DFT results

formula; case; theory; remark; log10 of the equilibrium fractional coverage by the intact molecule, ignoring reactions (250 °C)
bare W(110); "tetrakis(ethylmethylamido)hafnium adsorbed on a full inhibitor layer of butylphosphonic acid (bound by BuPO3H2 → PC4H10O3* + ½ H2; 5.4 per nm²), less one molecule per cell,, 1.48 nm² cell, gas at 10 Pa"; transition-state theory on r²SCAN+rVV10; "not checked against measurements; the reference layer relaxed to a lower form; with estimated vibrations"; -10.7
amorphous SiO2 with 4.1×10¹⁴ OH/cm²; Ge2H6 adsorbed, 1.45 nm² periodic slab, gas held at 10 Pa; transition-state theory on HSE06-D3(BJ)//r²SCAN+rVV10; "not checked against measurements; one patch of a glass that a learned potential made; the slab has a lower form"; -5.7